First-principles data

HISS predicts that Si-on-Ga substitutional defect near the amorphous Al2O3/amorphous InGaZnO4 heterointerface (within a-InGaZnO4, 0.3 Å beyond interface 2, first shell of 5 O) (remark: one site in one model; involves a charge at which the stack's own anions bond to each other; not converged with the cell's size; an unsure charge correction; the same calculation in HSE06 missed its lab check) has a (+3/+1) charge transition level above the a-InGaZnO4 VBM of 1.63 eV. HISS predicts that N-on-O substitutional defect near the amorphous SiO2/amorphous InGaZnO4 heterointerface (0.8 Å from interface 1 in a-InGaZnO4, coordinated by 1 Ga, 1 In and 1 Si) (remark: one site in one model; the glass itself may hold the carrier; includes a wider rearrangement of the stack; not converged with the cell's size; an unsure charge correction; the same calculation in HSE06 missed its lab check) has a (+5/-1) charge transition level above the a-InGaZnO4 VBM of 2.68 eV. HISS predicts that near-interface Sn_Ga plus F in an a-HfO2/a-InGaZnO4 stack (depth in a-InGaZnO4 = 1.1 Å, relative to interface 1) (remark: one site in one model; a metastable level in HSE06; the passivant doesn't stay bonded at the defect; includes a wider rearrangement of the stack; involves a charge at which the stack's own anions bond to each other; the same calculation in HSE06 missed its lab check) has a (+2/+1) charge transition level above the a-InGaZnO4 VBM of 2.35 eV.